Calculations on interstitial B at the Σ3 (111)[1-10] symmetric tilt grain boundary in CsCl-type NiAl (7.04 solute atoms per nm²) with DFT (r2SCAN) (remark: the solute changed the boundary's structure) yield a minimum B-Ni distance of 2.03 angstrom, a minimum B-Al distance of 2.17 angstrom, a B solute Bader net charge of -1.39 e and an extra boundary-normal displacement of the grains compared with the clean boundary (positive = expansion) of 0.28 angstrom.